Computed values

| compound | space group | case | functional | remark | result |
|---|---|---|---|---|---|
| AlFe2Mn | I4/mmm | substitutional As on the Al site (AsAl), site fraction 1/8 | MS-PBEl | doubtful: the moment doesn't fit the electron count, so bands are partly filled on this k-mesh | net magnetic moment of the simulation cell (spin only) 1.054 Bohr magnetons; maximum site-projected spin moment 2.603 Bohr magnetons |
| Ruddlesden-Popper barium orthostannate | - | rhenium-on-tin substitution, 1 out of 5 | r2SCAN+D3(BJ)-ATM | - | net magnetic moment of the simulation cell (spin only) 3 Bohr magnetons |
| Sn3Ge2SiN8 | R3m | neutral vacancy on the N sublattice (VN) (site 3 of 4), 56-atom simulation cell | GAM | doubtful: the moment doesn't fit the electron count, so bands are partly filled on this k-mesh | net magnetic moment of the simulation cell (spin only) 0.750 Bohr magnetons; maximum site-projected spin moment 0.172 Bohr magnetons |
| beta-GaSe | P63/mmc | Nb substituting for Se, 1 in 16 | r2SCAN+D3(BJ)-ATM | - | net magnetic moment of the simulation cell (spin only) 1 Bohr magnetons; maximum site-projected spin moment 0.820 Bohr magnetons |
| Al3PAsSb | P1 | neutral vacancy on the P sublattice (VP) (site 1 of 2), 48-atom simulation cell | PBEsol | doubtful | net magnetic moment of the simulation cell (spin only) 0.495 Bohr magnetons; maximum site-projected spin moment 0.059 Bohr magnetons |
| CsKO | C2/m | neutral K vacancy, 36-atom cell | PBEsol | - | net magnetic moment of the simulation cell (spin only) 1 Bohr magnetons; maximum site-projected spin moment 0.147 Bohr magnetons |
| LuYO3 | R-3 | substitutional Sr on the Y site (SrY), site fraction 1/6 | PBEsol | - | net magnetic moment of the simulation cell (spin only) 1 Bohr magnetons; maximum site-projected spin moment 0.137 Bohr magnetons |
| chalcopyrite magnesium silicon phosphide | - | substitutional Ni on the Si site (NiSi), site fraction 1/16 | r2SCAN+rVV10 | - | net magnetic moment of the simulation cell (spin only) 2 Bohr magnetons; maximum site-projected spin moment 0.819 Bohr magnetons |
| RbCN5O2 | P1 | substitutional Si on the N site (SiN) (site 4 of 5), site fraction 1/20 | r2SCAN | - | net magnetic moment of the simulation cell (spin only) 1 Bohr magnetons; maximum site-projected spin moment 0.549 Bohr magnetons |
| 2H-silver aluminum oxide | - | substitutional Fe on the Ag site (FeAg), site fraction 1/8 | PBEsol+U | - | net magnetic moment of the simulation cell (spin only) 3.042 Bohr magnetons; maximum site-projected spin moment 3.267 Bohr magnetons |
| SnCr2ZnO6 | R3 | neutral antisite Cr on the Sn sublattice (CrSn), 40-atom simulation cell | PBEsol | - | net magnetic moment of the simulation cell (spin only) 26 Bohr magnetons; maximum site-projected spin moment 2.508 Bohr magnetons |
| MgVO3 | Cmcm | In substituting for V, 1 in 6 | PBEsol | - | net magnetic moment of the simulation cell (spin only) 4 Bohr magnetons; maximum site-projected spin moment 0.669 Bohr magnetons |
| HgCd3Se4 | Pm | substitutional Au on the Cd site (AuCd) (site 1 of 3), site fraction 1/12 | PBEsol | doubtful | net magnetic moment of the simulation cell (spin only) 0.146 Bohr magnetons; maximum site-projected spin moment 0.030 Bohr magnetons |
| H4FeO2Br2 | C2/m | neutral O vacancy, 36-atom cell | r2SCAN+rVV10 | - | net magnetic moment of the simulation cell (spin only) 16 Bohr magnetons; maximum site-projected spin moment 3.515 Bohr magnetons |
| Ti4MnAu3 | P4/mmm | Zr substituting for Ti (13-fold site), 6.25% Zr | r2SCAN+rVV10 | doubtful | net magnetic moment of the simulation cell (spin only) 9.229 Bohr magnetons |
| ZnCdO2 | Cm | substitutional Cu on the Cd site (CuCd) (site 2 of 2), x_Cu = 25% | r2SCAN | - | net magnetic moment of the simulation cell (spin only) 1 Bohr magnetons; maximum site-projected spin moment 0.644 Bohr magnetons |
| GaIn2P3 | Pmm2 | neutral antisite In on the P sublattice (InP) (site 1 of 4), 24-atom simulation cell | DD-r2SCANH | doubtful: the moment doesn't fit the electron count, so bands are partly filled on this k-mesh | net magnetic moment of the simulation cell (spin only) 1.5 Bohr magnetons; maximum site-projected spin moment 0.234 Bohr magnetons |
| thallium tin trichloride (TlSnCl3) | R-3 | neutral antisite Tl on the Sn sublattice (TlSn), 30-atom simulation cell | r2SCAN | - | net magnetic moment of the simulation cell (spin only) 1 Bohr magnetons; maximum site-projected spin moment 0.291 Bohr magnetons |
| Zr2Ti4CrN7 | I4/mmm | Mn substituting for Ti (site 1 of 2), 25% Mn | HSE06 | not the ground state | net magnetic moment of the simulation cell (spin only) 7.046 Bohr magnetons; maximum site-projected spin moment 4.117 Bohr magnetons |
| Pb2Co25 | R-3m | far configuration | PBEsol | doubtful | net magnetic moment of the simulation cell (spin only) 38.28 Bohr magnetons; E(pair) − E(isolated defects) 0.001 eV |
| spinel ZnGa2O4 | Fd-3m | V substituting for Zn, 1 in 4 | r2SCAN+rVV10 | doubtful: the moment doesn't fit the electron count, so bands are partly filled on this k-mesh | net magnetic moment of the simulation cell (spin only) 2.708 Bohr magnetons; maximum site-projected spin moment 2.037 Bohr magnetons |
| CoTi4Zr | P4/mmm | substitutional W on the Zr site (WZr), site fraction 1/4 | PBEsol | doubtful | net magnetic moment of the simulation cell (spin only) 0.892 Bohr magnetons; maximum site-projected spin moment 0.346 Bohr magnetons |
| Cd2MgSeTe2 | P3m1 | neutral H at an interstitial site (H_i), 36-atom simulation cell | HSE06 | doubtful | net magnetic moment of the simulation cell (spin only) 0.500 Bohr magnetons; maximum site-projected spin moment 0.118 Bohr magnetons |
| 2H-CuAlO2 | P63/mmc | Ru substituting for Al, 12.5% Ru | PBEsol+SOC | - | net magnetic moment of the simulation cell (spin only) 0.929 Bohr magnetons; maximum site-projected spin moment 0.671 Bohr magnetons; largest magnitude of the atomic orbital moment μ_L 0.011 Bohr magnetons |